## monoclinic Ag2Ga4As2SeS3 (space group C2)
HSE06 results
remark: doubtful: it includes the strain energy of another functional's geometry
energy of mixing from AgGa2AsSe2 and AgGa2AsS2 in the I-4m2 structure: -0.019 meV/atom